DFT results

HSE03 gives Fe7Co2 (P-3m1) a net magnetization of 2.54 μB/atom.

HSE12s gives the (001) face of tetragonal SmScSi (I4/mmm) (7.8 Å film) a net magnetization of 2.01 μB/atom.

DFT-HSE06 predicts that a (001)-cut slab of Fe4Zn3 (about 10 Å thick ({100} on the underlying cubic axes), with Ag for the outermost Zn) has a net magnetization of 1.66 μB/atom.

DFT (LDA) gives the (100) face of tetragonal UCoP2 (P4/nmm) (5.5 Å film) a net magnetization of 0.45 μB/atom.

rMS-RPBEl predicts that rhombohedral TiGaO3 (R3c) has a net magnetization of 0.20 μB/atom.

DFT-PBEsol predicts that triclinic BaIrPtS5O (P1) has a net magnetization of 0.08 μB/atom.

DFT-PBEsol predicts that the (001) surface of Cs2IrOCl5 (Cmcm) (17.3 Å film) has a net magnetization of 0.22 μB/atom.

MS0 predicts that the (0001) surface of PuCl3 (P63/m) (8.3 Å film) has a net magnetization of 1.25 μB/atom.

rVV10 gives tetragonal UBi2 (uranium dibismuthide) (P4/nmm) (remark: not the ground state) a net magnetization of 0.70 μB/atom.

DFT-PBEsol predicts that the (001) face of monoclinic CuWO4 (copper tungstate) (P21/c) (5.3 Å film) (remark: not the ground state) has a net magnetization of 0.17 μB/atom.

DFT-PBEsol predicts that a (111) film of IrRh3 (about 11 Å thick, with Co for the outermost Ir) has a net magnetization of 0.29 μB/atom.

AM05 predicts that a (101) film of Fe4CoSi (about 11 Å thick (on the ordered crystal's own axes)) has a net magnetization of 1.73 μB/atom.

DFT-PBEsol predicts that the (110) face of cubic TaNbMoMn (F-43m) (11.0 Å film) has a net magnetization of 0.20 μB/atom.

DFT-HSE06 predicts that the (11-20) surface of Gd2CCl (R-3m) (5.5 Å film) has a net magnetization of 3.75 μB/atom.

DFT-HSE06 predicts that the (110) face of tetragonal Fe2Al (I4/mmm) (10.1 Å film) has a net magnetization of 1.83 μB/atom.

DFT-r2SCAN predicts that the (010) surface of VTaO4 (P21/c) (7.0 Å film) has a net magnetization of 0.33 μB/atom.

PBEsol+SOC predicts that rhombohedral SrCoNi2 (R-3m) has a net magnetization of 0.53 μB/atom.

DFT-r2SCAN gives the (001) face of tetragonal CoPt (P4/nmm) (21.7 Å film) a net magnetization of 1.15 μB/atom.

DFT-PBEsol gives rock-salt holmium antimonide a net magnetization of 1.88 μB/atom.

r²SCAN+D3(BJ) gives V2Sn2S3Se5 (Cm) a net magnetization of 0.17 μB/atom.

DFT-PBEsol gives the (100) face of tetragonal CaMnRuGe2 (I-4m2) (6.0 Å film) a net magnetization of 0.63 μB/atom.

DFT (LDA) gives the (100) face of tetragonal Fe4CoPdNi2 (I4mm) (9.0 Å film) a net magnetization of 1.77 μB/atom.

DFT-r2SCAN gives a (110)-cut slab of SrMnZrN3 (about 9 Å thick (on the ordered crystal's own axes), with Ba for the outermost Sr) a net magnetization of 0.39 μB/atom.

DFT-PBEsol predicts that the (0001) face of rhombohedral FeCu2Al4 (R-3m) (6.6 Å film) has a net magnetization of 0.09 μB/atom.

DFT-PBEsol gives a (10-10) film of La2Ir (about 11 Å thick, with Ce for the outermost La) a net magnetization of 0.23 μB/atom.

HISS predicts that rhombohedral Li2PbMnCl6 (R-3) has a net magnetization of 0.50 μB/atom.

DFT (LDA) gives the (100) surface of PdNi4 (C2/m) (3.6 Å film) a net magnetization of 0.65 μB/atom.

DFT-PBEsol gives the (110) surface of Mg2MnGaN4 (Pmn21) (8.5 Å film) a net magnetization of 0.25 μB/atom.

MGGAC predicts that Fe5Pt3Pd2 (P4/mmm) has a net magnetization of 1.75 μB/atom.

SCAN+rVV10 predicts that the (100) surface of FeCuAl (P4/nmm) (5.8 Å film) has a net magnetization of 0.93 μB/atom.

DFT-PBEsol predicts that orthorhombic ScFeO3 (Pnma) has a net magnetization of 0.20 μB/atom.

DFT-PBEsol gives the (100) face of orthorhombic TiHf2NbO8 (Cmmm) (10.1 Å film) a net magnetization of 0.07 μB/atom.